Relaxed structures from a DFT study of the Si vacancy at the Frank partial of vacancy type in Si (Fd-3m)

They can include metastable forms and reference structures, such as a clean host or a free molecule. Learned potentials proposed many of the starting structures, and made any amorphous part.

The defect in the dipole's cell (Si615, charge -2), relaxed in r2SCAN:
615
Lattice="21.269 -20.057 -2.2998 19.0102 20.057 1.6686 0 0 15.3992" pbc="T T T"
Si 34.017 -6.034 -0.571
Si 34.022 -3.64 -0.583
Si 29.574 -3.131 -0.586
Si 36.257 -2.782 -0.6
Si 31.839 -7.031 -0.528
Si 22.976 -13.386 -0.354
Si 23.014 -11.033 -0.36
Si 29.703 -10.597 -0.438
Si 25.244 -10.163 -0.39
Si 25.283 -7.803 -0.391
Si 20.726 -7.298 -0.355
Si 27.473 -6.802 -0.433
Si 20.727 -4.99 -0.354
Si 27.51 -4.427 -0.422
Si 22.928 -4.211 -0.365
Si 18.618 -1.131 -0.368
Si 18.408 -17.277 -0.321
Si 20.684 -16.524 -0.335
Si 20.718 -14.174 -0.331
Si 16.142 -13.335 -0.288
Si 16.172 -10.972 -0.286
Si 18.457 -10.346 -0.322
Si 18.484 -8.026 -0.333
Si 14.008 -6.883 -0.289
Si 14.034 -4.546 -0.328
Si 16.342 -4.165 -0.343
Si 22.746 -1.931 -0.307
Si 24.842 -1.092 -0.262
Si 11.739 -9.727 -0.186
Si 11.718 -7.335 -0.157
Si 24.784 1.179 -0.196
Si 7.346 -6.057 -0.079
Si 7.381 -3.639 -0.037
Si 9.652 -2.888 -0.043
Si 0.556 0.394 0.033
Si 2.804 -0.382 0.052
Si 7.301 0.436 0.137
Si 27.042 1.434 0.064
Si 9.54 -0.35 0.248
Si 30.597 0.348 1.182
Si 32.878 -2.857 1.342
Si 13.184 -1.363 1.272
Si 32.869 -0.425 1.261
Si 39.68 -0.376 1.316
Si 37.43 0.396 1.303
Si 30.693 -6.283 1.4
Si 30.687 -3.839 1.378
Si 15.463 -1.134 1.428
Si 30.531 2.86 1.403
Si 32.813 3.633 1.397
Si 32.872 6.048 1.423
Si 26.352 -13.259 1.543
Si 26.386 -10.882 1.53
Si 28.564 -9.876 1.492
Si 28.604 -7.486 1.488
Si 24.118 -7.134 1.54
Si 24.129 -4.805 1.548
Si 26.317 -3.872 1.52
Si 15.449 1.132 1.523
Si 28.517 7.328 1.502
Si 28.504 9.722 1.53
Si 21.838 -17.286 1.586
Si 24.097 -16.491 1.577
Si 17.289 -14.129 1.625
Si 24.123 -14.128 1.567
Si 19.569 -13.424 1.598
Si 19.607 -11.084 1.596
Si 21.863 -10.314 1.57
Si 15.061 -10.13 1.646
Si 21.892 -7.98 1.564
Si 15.082 -7.775 1.63
Si 17.378 -7.251 1.595
Si 17.417 -4.948 1.582
Si 19.641 -4.221 1.577
Si 12.962 -3.651 1.594
Si 19.637 -1.913 1.569
Si 26.093 -1.585 1.623
Si 21.786 -1.138 1.635
Si 17.562 1.951 1.601
Si 23.901 4.194 1.612
Si 26.183 4.633 1.627
Si 26.219 6.949 1.597
Si 21.766 8.041 1.648
Si 21.78 10.36 1.649
Si 24.062 10.983 1.618
Si 24.079 13.343 1.629
Si 12.778 -10.708 1.719
Si 21.786 1.163 1.694
Si 17.345 4.228 1.675
Si 12.755 4.423 1.74
Si 19.544 5.006 1.663
Si 19.528 7.313 1.672
Si 14.97 7.811 1.715
Si 15.003 10.172 1.722
Si 17.231 11.046 1.69
Si 17.263 13.399 1.692
Si 19.518 14.189 1.669
Si 19.547 16.539 1.68
Si 21.821 17.291 1.669
Si 8.403 -7.002 1.829
Si 10.648 -6.372 1.791
Si 10.656 -3.952 1.839
Si 23.95 1.917 1.791
Si 12.781 6.801 1.758
Si 10.543 10.617 1.783
Si 3.962 -3.552 1.918
Si 6.234 -2.806 1.905
Si 10.676 3.145 1.936
Si 6.21 3.656 1.941
Si 6.224 6.05 1.916
Si 8.399 7.055 1.883
Si 6.182 -0.393 2.036
Si 3.943 0.404 1.989
Si 3.974 2.797 1.952
Si 27.408 0.287 2.152
Si 10.561 0.677 2.232
Si 29.47 -0.525 3.115
Si 12.612 -0.113 3.14
Si 36.258 -2.781 3.244
Si 36.279 -0.389 3.21
Si 34.037 0.401 3.182
Si 31.843 -7.04 3.309
Si 34.018 -6.034 3.276
Si 34.024 -3.641 3.263
Si 29.511 -3.053 3.287
Si 33.985 2.811 3.295
Si 36.259 3.564 3.277
Si 29.702 -10.598 3.409
Si 27.468 -6.788 3.422
Si 27.493 -4.41 3.442
Si 16.463 -1.896 3.373
Si 14.235 1.589 3.442
Si 29.373 3.755 3.37
Si 29.491 6.25 3.402
Si 31.761 6.932 3.36
Si 18.408 -17.276 3.524
Si 20.684 -16.523 3.513
Si 20.719 -14.173 3.516
Si 22.977 -13.385 3.495
Si 23.016 -11.032 3.489
Si 18.468 -10.33 3.524
Si 25.245 -10.159 3.46
Si 18.505 -8.005 3.514
Si 25.283 -7.799 3.458
Si 20.751 -7.261 3.493
Si 20.777 -4.941 3.492
Si 14.033 -4.548 3.52
Si 16.341 -4.166 3.504
Si 22.989 -4.129 3.484
Si 18.608 -1.132 3.475
Si 18.585 1.169 3.528
Si 25.538 1.435 3.483
Si 26.978 3.498 3.539
Si 25.152 7.782 3.547
Si 25.153 10.123 3.537
Si 27.43 10.665 3.467
Si 16.146 -13.33 3.553
Si 16.181 -10.963 3.56
Si 14.007 -6.885 3.559
Si 22.897 -1.819 3.553
Si 25.036 -0.938 3.593
Si 20.738 1.934 3.591
Si 13.958 3.871 3.639
Si 20.649 4.241 3.58
Si 16.148 4.821 3.61
Si 22.865 4.959 3.566
Si 16.139 7.15 3.631
Si 22.867 7.258 3.569
Si 18.366 7.997 3.603
Si 18.383 10.33 3.609
Si 20.637 11.1 3.581
Si 13.89 13.273 3.648
Si 20.665 13.439 3.588
Si 16.117 14.144 3.62
Si 22.943 14.142 3.563
Si 16.137 16.507 3.62
Si 18.395 17.304 3.607
Si 11.738 -9.73 3.658
Si 11.717 -7.338 3.689
Si 11.642 7.5 3.694
Si 11.683 9.89 3.695
Si 13.86 10.896 3.652
Si 7.346 -6.057 3.771
Si 7.381 -3.639 3.812
Si 9.652 -2.889 3.807
Si 9.541 6.32 3.806
Si 2.801 -0.382 3.902
Si 0.551 0.394 3.881
Si 7.347 2.871 3.869
Si 9.527 3.891 3.855
Si 7.3 0.436 3.986
Si 9.538 -0.351 4.098
Si 13.183 -1.365 5.121
Si 32.921 -0.412 5.086
Si 30.629 0.336 5.065
Si 37.427 0.397 5.146
Si 30.699 -6.293 5.228
Si 30.704 -3.856 5.187
Si 32.889 -2.845 5.181
Si 39.677 -0.376 5.165
Si 32.808 3.626 5.226
Si 28.564 -9.877 5.339
Si 28.606 -7.486 5.334
Si 15.463 -1.136 5.276
Si 30.52 2.843 5.26
Si 32.876 6.046 5.265
Si 28.523 7.325 5.342
Si 21.837 -17.286 5.435
Si 24.097 -16.491 5.426
Si 24.123 -14.128 5.416
Si 19.57 -13.421 5.444
Si 26.352 -13.259 5.392
Si 19.609 -11.08 5.443
Si 26.387 -10.882 5.379
Si 21.865 -10.308 5.416
Si 21.898 -7.972 5.413
Si 17.396 -7.232 5.441
Si 24.125 -7.12 5.388
Si 17.432 -4.933 5.426
Si 24.141 -4.786 5.404
Si 19.656 -4.211 5.417
Si 26.312 -3.806 5.381
Si 12.962 -3.653 5.443
Si 19.65 -1.904 5.397
Si 15.45 1.13 5.37
Si 21.916 1.163 5.442
Si 17.563 1.949 5.441
Si 24.134 1.878 5.424
Si 28.502 9.72 5.37
Si 17.289 -14.126 5.469
Si 15.095 -10.093 5.493
Si 15.104 -7.747 5.477
Si 26.2 -1.493 5.537
Si 21.8 -1.134 5.454
Si 17.349 4.227 5.521
Si 23.927 4.16 5.495
Si 26.211 4.561 5.504
Si 19.55 5.004 5.507
Si 26.24 6.894 5.461
Si 19.53 7.312 5.522
Si 21.768 8.039 5.498
Si 21.782 10.358 5.499
Si 17.23 11.047 5.538
Si 24.063 10.983 5.47
Si 24.079 13.343 5.48
Si 17.262 13.4 5.54
Si 19.517 14.19 5.518
Si 19.546 16.54 5.527
Si 21.82 17.292 5.518
Si 12.822 -10.651 5.566
Si 10.648 -6.374 5.639
Si 12.754 4.425 5.588
Si 12.779 6.804 5.605
Si 14.969 7.812 5.564
Si 15.002 10.173 5.569
Si 10.544 10.611 5.625
Si 8.403 -7.005 5.677
Si 10.656 -3.954 5.688
Si 8.398 7.054 5.732
Si 3.961 -3.551 5.767
Si 6.234 -2.805 5.755
Si 27.881 0.167 5.835
Si 3.943 0.405 5.838
Si 3.974 2.797 5.801
Si 10.675 3.144 5.785
Si 6.209 3.656 5.79
Si 6.223 6.049 5.765
Si 6.183 -0.392 5.886
Si 10.559 0.677 6.08
Si 29.718 -0.755 6.966
Si 12.61 -0.113 6.986
Si 34.062 0.397 7.025
Si 34.02 -6.037 7.124
Si 34.029 -3.644 7.101
Si 36.263 -2.781 7.092
Si 36.3 -0.388 7.068
Si 33.985 2.811 7.133
Si 36.26 3.566 7.121
Si 31.844 -7.039 7.152
Si 29.608 -3.178 7.152
Si 16.477 -1.89 7.216
Si 29.589 3.968 7.211
Si 29.603 6.384 7.248
Si 31.845 7.015 7.207
Si 22.976 -13.384 7.343
Si 23.015 -11.031 7.337
Si 29.702 -10.597 7.258
Si 25.244 -10.159 7.308
Si 25.284 -7.798 7.306
Si 20.737 -7.287 7.342
Si 27.468 -6.788 7.269
Si 20.742 -4.978 7.343
Si 27.506 -4.409 7.282
Si 16.349 -4.16 7.349
Si 22.943 -4.197 7.335
Si 18.626 -1.13 7.311
Si 18.644 1.171 7.333
Si 14.232 1.589 7.286
Si 27.43 10.661 7.313
Si 18.409 -17.275 7.372
Si 20.684 -16.522 7.362
Si 20.719 -14.172 7.365
Si 16.163 -13.321 7.406
Si 16.186 -10.957 7.411
Si 18.469 -10.335 7.374
Si 18.496 -8.015 7.364
Si 14.014 -6.875 7.408
Si 14.04 -4.54 7.369
Si 22.808 -1.913 7.386
Si 24.924 -1.089 7.421
Si 20.814 1.932 7.361
Si 27.293 3.649 7.429
Si 20.642 4.233 7.427
Si 22.851 4.943 7.416
Si 22.876 7.246 7.41
Si 25.159 7.768 7.389
Si 25.155 10.113 7.383
Si 20.637 11.101 7.428
Si 20.665 13.44 7.436
Si 22.943 14.144 7.412
Si 11.748 -9.715 7.509
Si 11.724 -7.327 7.539
Si 24.922 1.177 7.498
Si 13.959 3.871 7.485
Si 16.149 4.822 7.455
Si 16.138 7.15 7.479
Si 11.642 7.5 7.543
Si 18.365 7.997 7.45
Si 11.683 9.89 7.542
Si 18.382 10.331 7.457
Si 13.86 10.895 7.501
Si 13.89 13.271 7.495
Si 16.116 14.144 7.469
Si 16.137 16.507 7.466
Si 18.394 17.304 7.455
Si 7.346 -6.058 7.619
Si 7.381 -3.639 7.662
Si 9.652 -2.889 7.656
Si 0.551 0.394 7.729
Si 27.203 1.341 7.729
Si 7.347 2.871 7.719
Si 9.527 3.891 7.704
Si 9.54 6.32 7.655
Si 2.799 -0.381 7.751
Si 7.301 0.436 7.838
Si 9.541 -0.35 7.95
Si 32.975 -0.431 8.941
Si 30.75 0.343 8.862
Si 32.909 -2.868 9.036
Si 13.189 -1.361 8.967
Si 39.687 -0.376 9.02
Si 37.441 0.398 9.002
Si 30.718 -6.332 9.098
Si 30.744 -3.918 9.068
Si 15.469 -1.135 9.118
Si 30.595 2.894 9.095
Si 32.86 3.651 9.083
Si 32.899 6.072 9.118
Si 26.351 -13.259 9.242
Si 26.386 -10.882 9.228
Si 28.564 -9.879 9.189
Si 28.605 -7.489 9.184
Si 24.122 -7.132 9.239
Si 26.316 -3.846 9.231
Si 15.47 1.132 9.197
Si 28.538 7.352 9.193
Si 28.509 9.739 9.223
Si 21.835 -17.286 9.287
Si 24.095 -16.491 9.277
Si 17.298 -14.123 9.324
Si 24.121 -14.128 9.266
Si 19.576 -13.421 9.297
Si 19.611 -11.081 9.295
Si 21.866 -10.313 9.268
Si 15.096 -10.092 9.344
Si 21.894 -7.979 9.264
Si 15.101 -7.747 9.328
Si 17.392 -7.236 9.292
Si 17.421 -4.937 9.277
Si 24.129 -4.802 9.252
Si 19.642 -4.219 9.27
Si 12.964 -3.649 9.292
Si 19.632 -1.912 9.251
Si 21.779 -1.144 9.304
Si 21.74 1.157 9.345
Si 17.59 1.948 9.253
Si 23.934 4.189 9.343
Si 26.237 4.568 9.341
Si 26.249 6.902 9.31
Si 21.77 8.035 9.337
Si 21.782 10.356 9.343
Si 24.064 10.981 9.313
Si 24.079 13.343 9.327
Si 12.822 -10.647 9.418
Si 26.096 -1.55 9.377
Si 23.886 1.916 9.406
Si 17.345 4.223 9.367
Si 12.755 4.423 9.436
Si 19.542 5.001 9.354
Si 19.531 7.309 9.365
Si 14.969 7.811 9.413
Si 15.002 10.172 9.419
Si 17.229 11.047 9.387
Si 17.261 13.4 9.389
Si 19.517 14.19 9.366
Si 19.546 16.541 9.377
Si 21.819 17.293 9.367
Si 8.405 -6.998 9.528
Si 10.65 -6.369 9.489
Si 10.658 -3.95 9.537
Si 12.78 6.802 9.454
Si 10.545 10.612 9.472
Si 3.96 -3.55 9.616
Si 6.234 -2.806 9.605
Si 10.677 3.144 9.634
Si 6.209 3.656 9.64
Si 6.223 6.05 9.614
Si 8.398 7.055 9.581
Si 6.18 -0.393 9.736
Si 3.939 0.404 9.689
Si 3.973 2.797 9.652
Si 27.698 0.155 9.764
Si 10.571 0.677 9.933
Si 29.711 -0.674 10.714
Si 12.629 -0.106 10.836
Si 36.27 -2.784 10.947
Si 36.308 -0.39 10.922
Si 34.076 0.405 10.885
Si 31.857 -7.06 11.018
Si 34.026 -6.042 10.978
Si 34.041 -3.649 10.962
Si 29.589 -3.142 10.968
Si 34.006 2.819 10.994
Si 36.275 3.57 10.977
Si 29.703 -10.602 11.108
Si 27.473 -6.793 11.122
Si 27.506 -4.413 11.135
Si 16.461 -1.895 11.068
Si 14.264 1.59 11.129
Si 29.6 3.971 11.055
Si 29.605 6.391 11.096
Si 31.848 7.021 11.059
Si 18.407 -17.275 11.232
Si 20.684 -16.524 11.217
Si 20.718 -14.173 11.219
Si 22.977 -13.385 11.196
Si 23.015 -11.033 11.189
Si 18.466 -10.339 11.225
Si 25.246 -10.161 11.16
Si 18.49 -8.02 11.215
Si 25.284 -7.801 11.158
Si 20.731 -7.295 11.193
Si 20.73 -4.987 11.194
Si 14.033 -4.543 11.22
Si 16.34 -4.165 11.202
Si 22.931 -4.21 11.184
Si 22.768 -1.928 11.243
Si 18.604 -1.132 11.163
Si 18.553 1.169 11.206
Si 25.157 7.781 11.233
Si 25.156 10.123 11.229
Si 27.432 10.67 11.165
Si 16.161 -13.323 11.258
Si 16.183 -10.96 11.262
Si 14.01 -6.879 11.259
Si 24.878 -1.105 11.293
Si 20.695 1.938 11.255
Si 27.295 3.682 11.279
Si 13.959 3.868 11.334
Si 20.635 4.244 11.275
Si 16.146 4.817 11.303
Si 22.849 4.968 11.261
Si 16.139 7.146 11.327
Si 22.868 7.266 11.262
Si 18.366 7.994 11.297
Si 18.382 10.329 11.305
Si 20.636 11.1 11.275
Si 13.892 13.27 11.345
Si 20.664 13.439 11.284
Si 16.118 14.143 11.319
Si 22.942 14.145 11.259
Si 16.139 16.506 11.316
Si 18.396 17.304 11.306
Si 11.745 -9.717 11.361
Si 11.72 -7.328 11.39
Si 24.843 1.162 11.376
Si 11.642 7.5 11.392
Si 11.683 9.89 11.391
Si 13.861 10.894 11.351
Si 7.347 -6.057 11.471
Si 7.382 -3.639 11.512
Si 9.654 -2.888 11.506
Si 9.541 6.32 11.504
Si 2.799 -0.382 11.605
Si 0.55 0.394 11.587
Si 27.112 1.395 11.631
Si 7.348 2.871 11.568
Si 9.528 3.891 11.553
Si 7.302 0.436 11.684
Si 9.543 -0.35 11.796
Si 30.708 0.359 12.692
Si 13.191 -1.36 12.822
Si 32.944 -0.423 12.78
Si 30.71 -6.314 12.937
Si 30.725 -3.886 12.901
Si 32.899 -2.86 12.881
Si 39.677 -0.376 12.876
Si 37.425 0.397 12.866
Si 30.586 2.903 12.946
Si 32.856 3.652 12.936
Si 28.567 -9.884 13.039
Si 28.61 -7.496 13.032
Si 15.472 -1.135 12.98
Si 32.896 6.072 12.97
Si 28.533 7.35 13.045
Si 21.839 -17.286 13.137
Si 24.098 -16.491 13.127
Si 24.123 -14.128 13.117
Si 19.568 -13.425 13.149
Si 26.352 -13.26 13.092
Si 19.605 -11.085 13.147
Si 26.387 -10.884 13.08
Si 21.862 -10.317 13.119
Si 21.889 -7.983 13.115
Si 17.386 -7.241 13.143
Si 24.118 -7.137 13.09
Si 17.414 -4.942 13.129
Si 24.122 -4.808 13.101
Si 19.634 -4.224 13.122
Si 26.309 -3.852 13.083
Si 12.964 -3.648 13.144
Si 19.609 -1.917 13.103
Si 15.457 1.131 13.074
Si 17.57 1.95 13.149
Si 28.507 9.738 13.074
Si 17.286 -14.129 13.179
Si 15.09 -10.099 13.195
Si 15.096 -7.753 13.179
Si 26.066 -1.56 13.235
Si 21.75 -1.145 13.159
Si 21.683 1.156 13.2
Si 17.339 4.226 13.219
Si 23.918 4.201 13.186
Si 26.22 4.591 13.187
Si 19.534 5.006 13.202
Si 26.239 6.921 13.155
Si 19.526 7.314 13.218
Si 21.763 8.045 13.19
Si 21.779 10.363 13.194
Si 17.23 11.045 13.238
Si 24.06 10.99 13.159
Si 24.078 13.348 13.175
Si 17.261 13.399 13.241
Si 19.517 14.188 13.217
Si 19.545 16.539 13.228
Si 21.819 17.291 13.218
Si 12.816 -10.654 13.269
Si 10.649 -6.372 13.342
Si 23.814 1.931 13.256
Si 12.756 4.423 13.287
Si 12.779 6.804 13.305
Si 14.97 7.809 13.262
Si 15.001 10.171 13.27
Si 10.55 10.598 13.331
Si 8.404 -7.003 13.38
Si 10.658 -3.951 13.389
Si 8.399 7.051 13.431
Si 3.962 -3.552 13.467
Si 6.235 -2.806 13.455
Si 3.945 0.404 13.538
Si 3.973 2.797 13.501
Si 10.676 3.145 13.485
Si 6.209 3.655 13.49
Si 6.222 6.048 13.464
Si 6.185 -0.392 13.585
Si 27.664 0.148 13.627
Si 10.562 0.677 13.781
Si 29.68 -0.669 14.557
Si 12.613 -0.111 14.688
Si 36.268 -0.389 14.78
Si 34.014 0.399 14.754
Si 36.257 3.564 14.833
Si 16.471 -1.895 14.929
Si 33.979 2.813 14.856
Si 29.577 3.963 14.909
Si 29.594 6.382 14.949
Si 31.838 7.012 14.911
Si 14.236 1.59 14.991
Si 27.43 10.663 15.019
Si 18.587 1.17 15.085
Si 27.264 3.713 15.122
Si 20.623 4.244 15.123
Si 22.826 4.973 15.103
Si 22.861 7.27 15.112
Si 25.143 7.798 15.076
Si 25.149 10.134 15.076
Si 20.637 11.101 15.129
Si 20.665 13.44 15.137
Si 22.943 14.142 15.112
Si 20.738 1.94 15.154
Si 13.958 3.872 15.187
Si 16.148 4.821 15.159
Si 16.138 7.149 15.18
Si 11.643 7.498 15.247
Si 18.365 7.996 15.151
Si 18.382 10.33 15.157
Si 13.861 10.893 15.203
Si 13.891 13.27 15.201
Si 16.118 14.142 15.172
Si 16.138 16.506 15.173
Si 18.395 17.303 15.159
Si 11.684 9.888 15.251
Si 7.347 2.871 15.418
Si 9.527 3.892 15.404
Si 9.541 6.32 15.356
